Relaxed structures from a DFT study of SiH3SiH2 adsorbed on Co/Si-terminated CoSi(100) precovered with 1.9 (EtCp) per nm²

They can include metastable forms and reference structures, such as a clean host or a free molecule. Learned potentials proposed many of the starting structures, and made any amorphous part.

A slab (C21Co64H32Si66), relaxed in rev-vdW-DF2 with the first 64 atoms held:
183
Lattice="12.4992 0 0 0 12.4992 0 0 0 25" pbc="T T F"
Co 0 2.219 6
Co 6.25 2.219 6
Co 3.125 5.344 6
Co 9.374 5.344 6
Co 0 8.469 6
Co 6.25 8.469 6
Co 3.125 11.594 6
Co 9.374 11.594 6
Si 0.983 0 6.055
Si 7.232 0 6.055
Si 4.107 3.125 6.055
Si 10.357 3.125 6.055
Si 0.983 6.25 6.055
Si 7.232 6.25 6.055
Si 4.107 9.374 6.055
Si 10.357 9.374 6.055
Si 4.687 0.58 6.874
Si 10.937 0.58 6.874
Co 2.468 1.562 6.929
Co 8.718 1.562 6.929
Si 1.562 3.704 6.874
Si 7.812 3.704 6.874
Co 5.593 4.687 6.929
Co 11.842 4.687 6.929
Si 4.687 6.829 6.874
Si 10.937 6.829 6.874
Co 2.468 7.812 6.929
Co 8.718 7.812 6.929
Si 1.562 9.954 6.874
Si 7.812 9.954 6.874
Co 5.593 10.937 6.929
Co 11.842 10.937 6.929
Co 4.687 2.468 8.21
Co 10.937 2.468 8.21
Co 1.562 5.593 8.21
Co 7.812 5.593 8.21
Co 4.687 8.718 8.21
Co 10.937 8.718 8.21
Co 1.562 11.842 8.21
Co 7.812 11.842 8.21
Si 0.58 1.562 8.264
Si 6.829 1.562 8.264
Si 3.704 4.687 8.264
Si 9.954 4.687 8.264
Si 0.58 7.812 8.264
Si 6.829 7.812 8.264
Si 3.704 10.937 8.264
Si 9.954 10.937 8.264
Co 5.344 0 9.139
Co 11.594 0 9.139
Si 3.125 0.983 9.084
Si 9.374 0.983 9.084
Co 2.219 3.125 9.139
Co 8.469 3.125 9.139
Si 0 4.107 9.084
Si 6.25 4.107 9.084
Co 5.344 6.25 9.139
Co 11.594 6.25 9.139
Si 3.125 7.232 9.084
Si 9.374 7.232 9.084
Co 2.219 9.374 9.139
Co 8.469 9.374 9.139
Si 0 10.357 9.084
Si 6.25 10.357 9.084
Co 0.013 2.21 10.417
Co 6.259 2.22 10.423
Co 3.133 5.347 10.416
Co 9.374 5.349 10.437
Co 0.021 8.479 10.421
Co 6.268 8.478 10.412
Co 3.139 11.595 10.417
Co 9.405 11.598 10.412
Si 7.237 0.011 10.478
Si 4.099 3.113 10.498
Si 10.354 3.108 10.492
Si 0.987 6.247 10.488
Si 7.237 6.243 10.503
Si 4.11 9.388 10.468
Si 10.371 9.385 10.49
Si 0.977 12.489 10.505
Si 4.691 0.543 11.341
Si 10.953 0.547 11.344
Co 2.459 1.523 11.332
Co 8.713 1.534 11.322
Si 1.565 3.692 11.297
Si 7.811 3.707 11.298
Co 5.593 4.68 11.324
Co 11.858 4.654 11.296
Si 4.705 6.813 11.292
Si 10.96 6.81 11.295
Co 2.487 7.797 11.319
Si 1.578 9.921 11.338
Si 7.849 9.951 11.287
Co 5.604 10.937 11.32
Co 8.729 7.807 11.358
Co 11.859 10.917 11.364
Co 4.673 2.415 12.59
Co 10.946 2.445 12.586
Co 1.621 5.626 12.603
Co 4.737 8.736 12.558
Co 10.993 8.71 12.581
Co 1.593 11.797 12.6
Co 7.874 11.83 12.565
Co 7.875 5.634 12.705
Si 6.826 7.843 12.725
Si 10.003 4.643 12.834
Si 0.612 7.807 12.826
Si 3.716 10.912 12.822
Si 9.984 10.914 12.847
Si 0.591 1.511 12.884
Si 6.835 1.498 12.859
Si 3.744 4.649 12.868
Co 2.184 3.097 13.386
Co 8.41 3.118 13.382
Si 0.081 4.044 13.438
Si 6.27 3.965 13.412
Co 11.611 6.179 13.402
Si 3.258 7.148 13.428
Si 6.351 10.278 13.418
Co 5.39 6.177 13.506
Si 9.519 7.152 13.473
Co 2.309 9.226 13.535
Co 8.481 9.28 13.541
Co 11.636 12.368 13.526
Si 3.127 0.918 13.593
Si 9.392 0.955 13.565
Co 5.414 12.327 13.553
Si 0.075 10.229 13.669
Si 7.176 6.146 14.905
H 8.765 9.827 14.947
H 5.397 6.345 15.064
H 8.855 3.444 15.346
C 1.781 9.865 15.42
C 4.524 12.145 15.431
C 10.685 12.209 15.39
C 9.559 0.697 15.529
H 2.503 3.269 15.457
C 5.718 0.386 15.638
C 11.895 0.429 15.605
C 3.381 0.614 15.56
Si 7.969 8.324 15.567
C 2.365 8.588 15.648
C 0.286 9.737 15.591
H 2.288 10.806 15.606
H 10.518 11.156 15.615
H 4.417 11.086 15.673
H 2.02 5.687 15.813
H 0.357 12.474 15.842
H 3.413 8.453 15.926
H 6.68 12.427 15.861
H 2.449 0.278 16.031
H 8.624 0.358 15.989
C 5.352 1.738 16.033
C 11.548 1.782 16.009
C 10.188 1.933 16.032
H 10.938 4.683 15.987
H 7.337 5.125 15.999
C 0.1 8.339 16.02
C 3.989 1.862 16.054
C 1.297 7.681 16.086
H 12.274 2.561 16.236
H 12.306 10.477 16.245
H 6.062 2.536 16.26
C 9.406 3.168 16.299
H 11.628 7.906 16.269
H 6.824 8.99 16.298
C 3.154 3.054 16.357
H 3.779 3.951 16.492
C 1.579 6.313 16.613
H 9.034 8.129 16.616
C 10.216 4.371 16.762
H 0.631 5.83 16.903
H 8.586 2.95 17.008
H 9.565 5.23 16.978
H 1.68 1.882 17.468
H 3.524 6.772 17.511
C 2.234 2.826 17.564
H 1.498 3.635 17.672
H 10.78 4.131 17.678
C 2.541 6.38 17.812
H 2.703 5.39 18.256
H 2.826 2.77 18.49
H 2.14 7.042 18.593

A slab (C21Co64H32Si66), relaxed in rev-vdW-DF2 with the first 64 atoms held:
183
Lattice="12.4992 0 0 0 12.4992 0 0 0 25" pbc="T T F"
Co 0 2.219 6
Co 6.25 2.219 6
Co 3.125 5.344 6
Co 9.374 5.344 6
Co 0 8.469 6
Co 6.25 8.469 6
Co 3.125 11.594 6
Co 9.374 11.594 6
Si 0.983 0 6.055
Si 7.232 0 6.055
Si 4.107 3.125 6.055
Si 10.357 3.125 6.055
Si 0.983 6.25 6.055
Si 7.232 6.25 6.055
Si 4.107 9.374 6.055
Si 10.357 9.374 6.055
Si 4.687 0.58 6.874
Si 10.937 0.58 6.874
Co 2.468 1.562 6.929
Co 8.718 1.562 6.929
Si 1.562 3.704 6.874
Si 7.812 3.704 6.874
Co 5.593 4.687 6.929
Co 11.842 4.687 6.929
Si 4.687 6.829 6.874
Si 10.937 6.829 6.874
Co 2.468 7.812 6.929
Co 8.718 7.812 6.929
Si 1.562 9.954 6.874
Si 7.812 9.954 6.874
Co 5.593 10.937 6.929
Co 11.842 10.937 6.929
Co 4.687 2.468 8.21
Co 10.937 2.468 8.21
Co 1.562 5.593 8.21
Co 7.812 5.593 8.21
Co 4.687 8.718 8.21
Co 10.937 8.718 8.21
Co 1.562 11.842 8.21
Co 7.812 11.842 8.21
Si 0.58 1.562 8.264
Si 6.829 1.562 8.264
Si 3.704 4.687 8.264
Si 9.954 4.687 8.264
Si 0.58 7.812 8.264
Si 6.829 7.812 8.264
Si 3.704 10.937 8.264
Si 9.954 10.937 8.264
Co 5.344 0 9.139
Co 11.594 0 9.139
Si 3.125 0.983 9.084
Si 9.374 0.983 9.084
Co 2.219 3.125 9.139
Co 8.469 3.125 9.139
Si 0 4.107 9.084
Si 6.25 4.107 9.084
Co 5.344 6.25 9.139
Co 11.594 6.25 9.139
Si 3.125 7.232 9.084
Si 9.374 7.232 9.084
Co 2.219 9.374 9.139
Co 8.469 9.374 9.139
Si 0 10.357 9.084
Si 6.25 10.357 9.084
Co 0.013 2.21 10.417
Co 6.259 2.22 10.423
Co 3.133 5.348 10.416
Co 9.374 5.349 10.437
Co 0.021 8.479 10.421
Co 6.268 8.478 10.412
Co 3.139 11.595 10.417
Co 9.405 11.598 10.412
Si 7.237 0.011 10.478
Si 4.099 3.114 10.498
Si 10.354 3.108 10.492
Si 0.988 6.248 10.488
Si 7.237 6.243 10.503
Si 4.11 9.388 10.468
Si 10.371 9.385 10.49
Si 0.978 12.489 10.505
Si 4.691 0.543 11.341
Si 10.953 0.547 11.344
Co 2.46 1.523 11.332
Co 8.713 1.534 11.322
Si 1.565 3.692 11.297
Si 7.811 3.707 11.298
Co 5.593 4.68 11.324
Co 11.858 4.654 11.296
Si 4.705 6.813 11.292
Si 10.96 6.81 11.295
Co 2.487 7.798 11.319
Si 1.578 9.921 11.338
Si 7.849 9.951 11.287
Co 5.604 10.938 11.32
Co 8.729 7.807 11.358
Co 11.859 10.917 11.364
Co 4.673 2.415 12.59
Co 10.946 2.445 12.586
Co 1.622 5.627 12.603
Co 4.737 8.736 12.558
Co 10.993 8.71 12.581
Co 1.593 11.797 12.6
Co 7.874 11.83 12.565
Co 7.875 5.634 12.705
Si 6.826 7.843 12.725
Si 10.003 4.643 12.834
Si 0.613 7.807 12.826
Si 3.716 10.913 12.822
Si 9.984 10.914 12.847
Si 0.591 1.512 12.884
Si 6.835 1.498 12.859
Si 3.745 4.65 12.867
Co 2.184 3.098 13.386
Co 8.41 3.118 13.382
Si 0.081 4.044 13.438
Si 6.27 3.965 13.412
Co 11.611 6.179 13.403
Si 3.258 7.148 13.428
Si 6.351 10.278 13.418
Co 5.391 6.177 13.506
Si 9.519 7.152 13.473
Co 2.309 9.227 13.536
Co 8.481 9.28 13.541
Co 11.636 12.369 13.526
Si 3.127 0.919 13.593
Si 9.392 0.956 13.565
Co 5.414 12.327 13.553
Si 0.074 10.229 13.668
Si 7.177 6.146 14.905
H 8.765 9.827 14.947
H 5.399 6.346 15.064
H 8.86 3.448 15.346
C 1.78 9.87 15.419
C 4.523 12.145 15.432
C 10.685 12.211 15.391
C 9.561 0.701 15.53
H 2.512 3.274 15.455
C 5.719 0.383 15.638
C 11.896 0.429 15.605
C 3.383 0.618 15.561
Si 7.97 8.325 15.567
C 2.367 8.595 15.65
C 0.285 9.739 15.591
H 2.284 10.814 15.603
H 10.516 11.158 15.615
H 4.414 11.087 15.673
H 2.017 5.691 15.815
H 0.358 12.473 15.842
H 3.416 8.463 15.926
H 6.68 12.421 15.861
H 2.451 0.284 16.033
H 8.626 0.364 15.991
C 5.357 1.736 16.033
C 11.551 1.783 16.009
C 10.192 1.936 16.032
H 10.945 4.686 15.985
H 7.338 5.124 15.999
C 0.103 8.34 16.023
C 3.994 1.864 16.053
C 1.302 7.687 16.089
H 12.279 2.56 16.235
H 12.303 10.478 16.244
H 6.069 2.532 16.259
C 9.412 3.172 16.299
H 11.632 7.906 16.272
H 6.825 8.99 16.299
C 3.163 3.059 16.355
H 3.79 3.955 16.488
C 1.587 6.32 16.618
H 9.036 8.129 16.615
C 10.224 4.375 16.76
H 0.641 5.84 16.92
H 8.592 2.956 17.009
H 9.573 5.235 16.975
H 1.685 1.893 17.467
H 3.545 6.771 17.491
C 2.241 2.836 17.562
H 1.508 3.646 17.668
H 10.787 4.136 17.676
C 2.563 6.387 17.805
H 2.723 5.399 18.254
H 2.832 2.78 18.488
H 2.175 7.057 18.587

A slab (C21Co64H32Si66), relaxed in rev-vdW-DF2 with the first 64 atoms held:
183
Lattice="12.4992 0 0 0 12.4992 0 0 0 25" pbc="T T F"
Co 0 2.219 6
Co 6.25 2.219 6
Co 3.125 5.344 6
Co 9.374 5.344 6
Co 0 8.469 6
Co 6.25 8.469 6
Co 3.125 11.594 6
Co 9.374 11.594 6
Si 0.983 0 6.055
Si 7.232 0 6.055
Si 4.107 3.125 6.055
Si 10.357 3.125 6.055
Si 0.983 6.25 6.055
Si 7.232 6.25 6.055
Si 4.107 9.374 6.055
Si 10.357 9.374 6.055
Si 4.687 0.58 6.874
Si 10.937 0.58 6.874
Co 2.468 1.562 6.929
Co 8.718 1.562 6.929
Si 1.562 3.704 6.874
Si 7.812 3.704 6.874
Co 5.593 4.687 6.929
Co 11.842 4.687 6.929
Si 4.687 6.829 6.874
Si 10.937 6.829 6.874
Co 2.468 7.812 6.929
Co 8.718 7.812 6.929
Si 1.562 9.954 6.874
Si 7.812 9.954 6.874
Co 5.593 10.937 6.929
Co 11.842 10.937 6.929
Co 4.687 2.468 8.21
Co 10.937 2.468 8.21
Co 1.562 5.593 8.21
Co 7.812 5.593 8.21
Co 4.687 8.718 8.21
Co 10.937 8.718 8.21
Co 1.562 11.842 8.21
Co 7.812 11.842 8.21
Si 0.58 1.562 8.264
Si 6.829 1.562 8.264
Si 3.704 4.687 8.264
Si 9.954 4.687 8.264
Si 0.58 7.812 8.264
Si 6.829 7.812 8.264
Si 3.704 10.937 8.264
Si 9.954 10.937 8.264
Co 5.344 0 9.139
Co 11.594 0 9.139
Si 3.125 0.983 9.084
Si 9.374 0.983 9.084
Co 2.219 3.125 9.139
Co 8.469 3.125 9.139
Si 0 4.107 9.084
Si 6.25 4.107 9.084
Co 5.344 6.25 9.139
Co 11.594 6.25 9.139
Si 3.125 7.232 9.084
Si 9.374 7.232 9.084
Co 2.219 9.374 9.139
Co 8.469 9.374 9.139
Si 0 10.357 9.084
Si 6.25 10.357 9.084
Co 0.008 2.225 10.432
Co 6.271 2.22 10.422
Co 3.129 5.341 10.412
Co 9.382 5.34 10.433
Co 0.025 8.479 10.418
Co 6.252 8.469 10.406
Co 3.133 11.597 10.427
Co 9.405 11.601 10.41
Si 0.979 0.01 10.505
Si 7.24 0.009 10.472
Si 4.105 3.123 10.486
Si 10.358 3.107 10.521
Si 0.978 6.239 10.498
Si 7.236 6.232 10.498
Si 4.105 9.376 10.473
Si 10.371 9.386 10.467
Si 4.695 0.547 11.331
Co 2.469 1.522 11.342
Co 8.728 1.526 11.329
Si 1.564 3.677 11.303
Si 7.821 3.697 11.303
Co 5.598 4.683 11.321
Si 4.691 6.812 11.302
Si 10.969 6.818 11.3
Co 2.477 7.781 11.308
Co 8.709 7.809 11.322
Si 1.584 9.943 11.306
Si 7.833 9.951 11.27
Co 5.6 10.93 11.304
Co 11.863 10.935 11.336
Si 10.957 0.545 11.369
Co 11.848 4.66 11.387
Co 4.712 2.439 12.563
Co 10.948 2.408 12.636
Co 1.594 5.578 12.599
Co 4.712 8.736 12.574
Co 10.982 8.751 12.554
Co 7.865 11.823 12.557
Co 1.617 11.855 12.623
Co 7.889 5.618 12.695
Si 6.81 7.839 12.712
Si 6.849 1.484 12.837
Si 10.007 4.625 12.845
Si 3.714 10.932 12.81
Si 9.968 10.909 12.806
Si 3.744 4.671 12.865
Si 0.607 7.776 12.857
Si 0.578 1.51 12.959
Co 2.254 3.062 13.366
Co 8.41 3.099 13.4
Si 6.279 3.969 13.414
Si 3.215 7.157 13.438
Si 9.484 7.186 13.393
Co 2.247 9.28 13.439
Si 0.14 10.239 13.446
Si 6.335 10.275 13.395
Co 5.4 6.184 13.505
Co 11.565 6.238 13.492
Co 8.452 9.28 13.517
Co 5.382 12.331 13.535
Si 3.222 0.964 13.604
Si 9.379 0.953 13.607
Si 0.099 3.988 13.604
Co 11.627 12.275 13.634
Si 7.218 6.113 14.89
H 8.692 9.819 14.928
H 5.486 6.357 15.069
H 2.418 3.607 15.263
H 2.722 9.383 15.325
C 10.474 11.85 15.344
C 11.275 5.471 15.401
H 10.254 10.783 15.397
C 5.05 0.431 15.499
C 9.387 0.378 15.519
C 12.214 4.314 15.547
C 3.647 0.921 15.623
H 10.211 5.377 15.63
C 12.038 6.65 15.616
Si 8.108 8.257 15.554
H 5.904 1.084 15.686
H 8.383 0.025 15.788
H 8.893 3.164 15.762
H 11.616 7.639 15.795
C 5.015 11.536 15.772
C 11.67 12.417 15.847
H 3.469 1.93 15.994
H 11.835 3.38 15.958
H 7.409 5.087 15.979
C 0.872 6.256 16.038
H 5.891 10.927 15.997
C 0.962 4.885 16.077
H 4.915 8.574 16.129
C 3.655 11.153 16.109
H 0.048 11.824 16.093
C 2.88 12.292 16.096
H 3.728 5.517 16.233
C 10.003 1.451 16.323
C 2.147 4.03 16.296
H 1.672 6.957 16.272
C 3.119 9.78 16.323
H 1.811 12.327 16.29
C 11.341 1.177 16.475
H 9.287 8.001 16.457
H 7.103 8.912 16.465
C 9.255 2.68 16.709
H 1.865 3.133 16.876
C 3.384 4.697 16.877
C 4.113 8.759 16.858
H 12.062 1.798 17.006
H 4.216 3.983 16.97
H 2.217 9.834 16.955
H 3.625 7.797 17.066
H 7.346 1.706 17.154
H 9.929 3.41 17.185
C 8.044 2.422 17.612
H 7.493 3.355 17.799
H 4.575 9.117 17.791
H 3.172 5.103 17.878
H 8.362 2.006 18.579

A slab (C21Co64H32Si66), relaxed in rev-vdW-DF2 with the first 64 atoms held:
183
Lattice="12.4992 0 0 0 12.4992 0 0 0 25" pbc="T T F"
Co 0 2.219 6
Co 6.25 2.219 6
Co 3.125 5.344 6
Co 9.374 5.344 6
Co 0 8.469 6
Co 6.25 8.469 6
Co 3.125 11.594 6
Co 9.374 11.594 6
Si 0.983 0 6.055
Si 7.232 0 6.055
Si 4.107 3.125 6.055
Si 10.357 3.125 6.055
Si 0.983 6.25 6.055
Si 7.232 6.25 6.055
Si 4.107 9.374 6.055
Si 10.357 9.374 6.055
Si 4.687 0.58 6.874
Si 10.937 0.58 6.874
Co 2.468 1.562 6.929
Co 8.718 1.562 6.929
Si 1.562 3.704 6.874
Si 7.812 3.704 6.874
Co 5.593 4.687 6.929
Co 11.842 4.687 6.929
Si 4.687 6.829 6.874
Si 10.937 6.829 6.874
Co 2.468 7.812 6.929
Co 8.718 7.812 6.929
Si 1.562 9.954 6.874
Si 7.812 9.954 6.874
Co 5.593 10.937 6.929
Co 11.842 10.937 6.929
Co 4.687 2.468 8.21
Co 10.937 2.468 8.21
Co 1.562 5.593 8.21
Co 7.812 5.593 8.21
Co 4.687 8.718 8.21
Co 10.937 8.718 8.21
Co 1.562 11.842 8.21
Co 7.812 11.842 8.21
Si 0.58 1.562 8.264
Si 6.829 1.562 8.264
Si 3.704 4.687 8.264
Si 9.954 4.687 8.264
Si 0.58 7.812 8.264
Si 6.829 7.812 8.264
Si 3.704 10.937 8.264
Si 9.954 10.937 8.264
Co 5.344 0 9.139
Co 11.594 0 9.139
Si 3.125 0.983 9.084
Si 9.374 0.983 9.084
Co 2.219 3.125 9.139
Co 8.469 3.125 9.139
Si 0 4.107 9.084
Si 6.25 4.107 9.084
Co 5.344 6.25 9.139
Co 11.594 6.25 9.139
Si 3.125 7.232 9.084
Si 9.374 7.232 9.084
Co 2.219 9.374 9.139
Co 8.469 9.374 9.139
Si 0 10.357 9.084
Si 6.25 10.357 9.084
Co 0.01 2.227 10.431
Co 6.269 2.223 10.423
Co 3.132 5.338 10.411
Co 9.381 5.342 10.432
Co 0.023 8.476 10.414
Co 6.249 8.474 10.411
Co 3.14 11.6 10.422
Co 9.407 11.602 10.406
Si 0.98 0.009 10.494
Si 7.24 0.012 10.472
Si 4.105 3.12 10.498
Si 10.358 3.109 10.516
Si 0.98 6.236 10.497
Si 7.233 6.236 10.501
Si 4.105 9.381 10.48
Si 10.37 9.385 10.466
Si 4.697 0.55 11.331
Co 2.47 1.518 11.343
Co 8.729 1.528 11.326
Si 1.569 3.678 11.302
Si 7.822 3.699 11.304
Co 5.596 4.683 11.329
Si 4.688 6.814 11.311
Si 10.969 6.818 11.3
Co 2.481 7.773 11.301
Co 8.708 7.812 11.325
Si 1.584 9.933 11.297
Si 7.832 9.954 11.274
Co 5.601 10.94 11.316
Co 11.86 10.931 11.328
Si 10.958 0.544 11.364
Co 11.849 4.661 11.382
Co 4.705 2.42 12.584
Co 10.946 2.41 12.625
Co 1.598 5.58 12.599
Co 4.712 8.748 12.587
Co 10.983 8.75 12.553
Co 1.613 11.839 12.587
Co 7.879 11.829 12.551
Co 7.888 5.62 12.695
Si 6.811 7.851 12.717
Si 6.864 1.495 12.834
Si 10.006 4.629 12.839
Si 3.727 10.942 12.842
Si 9.976 10.91 12.807
Si 0.578 1.514 12.932
Si 3.746 4.672 12.883
Si 0.609 7.777 12.852
Co 2.257 3.057 13.364
Co 8.418 3.099 13.404
Si 6.28 3.974 13.418
Si 9.487 7.187 13.394
Co 2.236 9.3 13.41
Si 0.141 10.239 13.442
Si 6.341 10.297 13.418
Co 5.403 6.192 13.512
Co 11.571 6.235 13.489
Si 3.212 7.178 13.451
Co 8.456 9.289 13.525
Si 3.166 0.914 13.623
Si 9.395 0.946 13.608
Si 0.099 3.982 13.585
Co 11.645 12.287 13.61
Co 5.416 12.369 13.553
Si 7.221 6.118 14.893
H 8.722 9.824 14.934
H 5.488 6.393 15.076
H 2.401 3.489 15.249
C 10.562 11.853 15.347
C 4.924 0.642 15.415
C 11.282 5.453 15.395
H 10.371 10.781 15.418
C 9.444 0.35 15.521
H 5.496 1.562 15.543
C 12.198 4.277 15.523
C 3.419 0.625 15.571
H 10.218 5.378 15.628
C 12.071 6.612 15.622
Si 8.145 8.25 15.559
H 8.933 3.155 15.736
H 4.821 8.999 15.734
C 5.402 11.834 15.692
H 11.672 7.609 15.809
H 8.451 12.47 15.79
C 11.74 12.467 15.843
H 11.796 3.341 15.908
H 7.407 5.089 15.981
C 0.896 6.184 16.031
H 6.43 11.606 15.984
H 2.964 1.452 16.128
C 0.958 4.812 16.058
C 4.265 11.013 16.125
C 3.128 11.767 16.059
H 0.168 11.938 16.055
H 3.729 5.411 16.197
H 2.356 8.944 16.223
C 10.021 1.44 16.326
C 2.132 3.939 16.273
H 1.712 6.859 16.27
H 2.127 11.407 16.284
H 9.345 7.967 16.425
C 11.368 1.208 16.478
H 7.172 8.895 16.506
C 4.399 9.596 16.568
C 9.236 2.651 16.695
C 3.382 4.592 16.843
H 1.841 3.053 16.866
H 4.205 3.865 16.923
H 7.303 1.665 16.962
H 12.067 1.845 17.019
C 3.099 8.962 17.041
H 9.87 3.376 17.23
H 3.269 7.927 17.372
H 5.16 9.545 17.368
C 7.967 2.357 17.501
H 7.404 3.283 17.689
H 3.185 4.998 17.847
H 2.658 9.518 17.883
H 8.216 1.9 18.47
